Calculated properties

With DFT (LDA), we obtain for Nb₂TaK₃O₉ (P4mm) (remark: doubtful: it includes the strain energy of another functional's geometry) an energy of formation of -2.95 eV per atom.

With PET-OMAD-S (machine-learned potential), we obtain for BiPTe (P3m1) (remark: doubtful: it includes the strain energy of another functional's geometry) an energy of formation of 0.06 eV per atom.

Calculations on GaCuSSe (I2₁2₁2₁) with SevenNet-0 (machine-learned potential) yield an energy of formation of -0.53 eV per atom.

Calculations on cubic NbC with DFT-PBE yield an energy of formation of -0.62 eV per atom. In experiments on it, the formation enthalpy is -33.7 kcal/mol (cubic face-centered).

Calculations on Al₂BiScO₆ (R3) with DFT-PBE yield an energy of formation of -2.62 eV per atom.

With DFT-PBEsol, we obtain for PbAg₂GeS₄ (Aem2) an energy of formation of -0.20 eV per atom. Experiment gives PbAg2GeS4 (phase not stated) a formation enthalpy of -303.6 kJ/mol (298 K, saturated solid solution based on the compound, extrapolated from 240-290 C, EMF).

Calculations on Al₂GaN₃ (P3m1) with DFT-PBE (remark: doubtful: it includes the strain energy of another functional's geometry) yield an energy of formation of -1.01 eV per atom.

With DFT-PBE, we obtain for Cs2SnBr3I3 (Fmm2) an energy of formation of -1.21 eV per atom.

With PBE+D3(BJ), we obtain for SnTiS₃Se (P3m1) an energy of formation of -0.86 eV per atom.

Calculations on TaZrSi₂ (Pmc2₁) with DFT-PBE (remark: doubtful: it includes the strain energy of another functional's geometry) yield an energy of formation of -0.67 eV per atom.

Calculations on Mn₂Rh₂SbIn₃ (Pm) with MACE-MPA-0 (machine-learned potential) yield an energy of formation of -0.12 eV per atom.

Calculations on RbBi2 (Fd-3m) with r2SCAN+rVV10 yield an energy of formation of -0.35 eV per atom.

Calculations on Sn₂ZrSi₃O₁₂ (P1) with DFT-PBEsol yield an energy of formation of -2.43 eV per atom.

With PET-OMAD-S (machine-learned potential), we obtain for SnSi5C6 (Cm) an energy of formation of -0.02 eV per atom.

Calculations on AuAgCu2 (P4/mmm) with DFT-PBE (remark: doubtful: it relaxed to a cell whose proportions differ from the given one's by over 8%) yield an energy of formation of 0.01 eV per atom.

Calculations on HfSiC2 (P63mc) with MACE-MPA-0 (machine-learned potential) yield an energy of formation of 0.06 eV per atom.